MACE-MPA-0 (machine-learned potential) gives CoPtNi (P-6m2) an average volume per atom of 12.8 Å³ per atom.